Al-substituted rutile TiO$_{2}$ (8-f.u. supercell, 2 Al_Ti, 1 oxygen vacancy), film orientation: (110), biaxial strain: +2%, space group: Cm, configuration: lowest in energy found
functional: r2SCAN+rVV10
remark: not checked against measurements
average Al–ligand bond length: 1.891 angstrom
d$_{min}$ of Al bonds: 1.791 angstrom
CN_eff(Al): 5.4
maximum deviation of aluminum from its ideal crystallographic position: 0.30 angstrom
average Ti–ligand bond length: 1.940 angstrom
d$_{min}$ of Ti bonds: 1.763 angstrom

180° domain wall parallel to (31$\bar{4}$0) in AlN (wurtzite, P6_3mc), array of kinks spaced 3.5 cells apart on an IDB*, wall moves as the kinks move, -1% equibiaxial strain in the (0001) plane
functional: r2SCAN+rVV10
mean bond distance around Al atoms in the domain interior: 1.879 angstrom
average length of the bonds formed by Al at the domain boundary: 1.872 angstrom
mean bond length about Al atoms at the energy maximum along the wall-migration path: 1.870 angstrom

180° domain wall parallel to (10$\bar{1}$0) in Al$_{0.500}$Mg$_{0.250}$Ti$_{0.250}$N (wurtzite, P6_3mc), zigzag inversion domain boundary (IDB*), single random configuration of 216 sites
functional: r2SCAN+rVV10
mean bond distance around Al atoms in the domain interior: 1.903 angstrom
mean bond distance around Mg atoms in the domain interior: 2.061 angstrom
mean bond distance around Ti atoms in the domain interior: 1.931 angstrom
average length of the bonds formed by Al at the domain boundary: 1.900 angstrom
average length of the bonds formed by Mg at the domain boundary: 2.073 angstrom
average length of the bonds formed by Ti at the domain boundary: 1.938 angstrom

180° domain wall parallel to (11$\bar{2}$0) in Al$_{0.917}$Yb$_{0.083}$N (wurtzite, P6_3mc), (11-20) armchair IDB, one 240-site random-alloy cell
functional: r2SCAN+rVV10
mean bond distance around Al atoms in the domain interior: 1.899 angstrom
mean bond distance around Yb atoms in the domain interior: 2.149 angstrom
average length of the bonds formed by Al at the domain boundary: 1.893 angstrom
average length of the bonds formed by Yb at the domain boundary: 2.173 angstrom